First-principles data

rhombohedral ordered Hf1.5Zr0.5Mo0.5W0.5N3 (R3), neutral V_Hf defect (site 2 of 3), periodic cell with 48 atoms by r²SCAN → average outward relaxation of the first-neighbor shell around the defect 0.128 Å
monoclinic WTa3HfC5 (Cm), neutral V_C defect (site 1 of 5), periodic cell with 30 atoms by PBE → average outward relaxation of the first-neighbor shell around the defect 0.101 Å, maximum host-atom displacement 0.148 Å
trigonal AlGaNAs (P3m1), neutral V_N defect (next to 1 Al and 3 Ga), periodic cell with 32 atoms by PBEsol → average outward relaxation of the first-neighbor shell around the defect -0.016 Å, maximum host-atom displacement 0.242 Å
α-silicon nitride, neutral V_Si defect (site 2 of 2), periodic cell with 28 atoms by PBE → average outward relaxation of the first-neighbor shell around the defect 0.134 Å, maximum host-atom displacement 0.297 Å
trigonal Sn3S2Se4 (P3m1), neutral V_Se defect (site 4 of 4), periodic cell with 36 atoms by PBE+D3(BJ) → average outward relaxation of the first-neighbor shell around the defect 0.010 Å, maximum host-atom displacement 0.642 Å
trigonal ordered W0.25Mo0.75Se0.5Te1.5 (P3m1), neutral Te_Se defect (site 1 of 2), periodic cell with 36 atoms by rev-vdW-DF2 → average outward relaxation of the first-neighbor shell around the defect 0.085 Å, maximum host-atom displacement 0.087 Å
trigonal ordered Cd0.25Hg0.25Zn0.5S (P3m1), neutral V_Hg defect, periodic cell with 32 atoms by PBEsol → average outward relaxation of the first-neighbor shell around the defect -0.218 Å, maximum host-atom displacement 0.254 Å
Be4TeO7 (F-43m), neutral Be vacancy, 48-atom cell by PBE → average outward relaxation of the first-neighbor shell around the defect 0.095 Å, maximum host-atom displacement 0.160 Å